Computed values

r²SCAN run on AlGaN2 (P3m1, trigonal), uniaxial strain ∥ [11-20]: -2.4% finished: average volume per atom = 10.8 A^3/atom